Computed values

compound & symmetry & functional & result & measured \\
\hline
Mo5NbTi2 & P4/mmm & PET-OMAD-S (machine-learned potential) & VRH shear modulus G 45.97 GPa; modulus of elasticity (Hill average) 127.9 GPa; highest Γ-point phonon frequency of the simulation cell 289.1 cm^-1; configurational energy (I4/mmm ordering taken as zero) 0.895 meV/atom; Poisson's ratio (Voigt–Reuss–Hill average) 0.391; vL (polycrystal) 5.359 km/s & - \\
B2 YMg & Pm-3m & MACE-MPA-0 (machine-learned potential) & VRH shear modulus G 28.00 GPa; modulus of elasticity (Hill average) 69.06 GPa; C11 62.91 GPa; C12 33.29 GPa; C44 42.83 GPa; Poisson's ratio (Voigt–Reuss–Hill average) 0.233 & shear modulus = 26.8 GPa (Voigt average from measured stiffnesses), C11 = 53.3 GPa, C12 = 36.4 GPa, C44 = 39 GPa \\